hydrodresserite (BaAl2(CO3)2(OH)4·3H2O) by r²SCAN+rVV10 shifted to the HSE06 gap => n_∞ 1.59, ε_∞ 2.52, 589 nm refractive index 1.60, long-wavelength Δn 0.080, birefringence at 589 nm 0.084, V-number 78; vs observed: refractive index 1.502 (hydrodresserite, at 589 nm, least principal value)
HgCrF5 [C2/c] by r²SCAN+U => E_above_hull 32 meV per atom, calculated density 5.87 g/cm³, ΔE_f with SOC -2.396 eV atom⁻¹
Y2IrPtC [P4/mmm] by r²SCAN => 4d-projected local density of states at the Fermi level per eV per yttrium atom 0.35, 5d-projected local density of states at the Fermi level per eV per iridium atom 0.35, 5d-projected local density of states at the Fermi level per eV per platinum atom 0.25, 2p-projected local density of states at the Fermi level per eV per carbon atom 0.18
ReTe2Cl12 [P-1] by r²SCAN+rVV10 => electron effective mass at 6° from the a axis 1.9 m₀, electron effective mass at 26° from the normal to the ac plane 8.8 m₀